With r2SCAN+rVV10, we obtain for RuCp2 adsorbed on bare Cu(110) (coverage 0.93 per nm², intact) (remark: partly dissociated, with a bond stretched by over 18%) a min. d(Ru–Cu), adsorbate Ru to surface Cu of 2.55 Å, a min. d(C–Cu), adsorbate C to surface Cu of 2.17 Å, a largest Δd(Ru-C) on adsorption of 2.313 Å, a largest C-C bond length change, adsorbed minus free molecule of 0.071 Å and a largest Δd(C-H) on adsorption of 0.020 Å.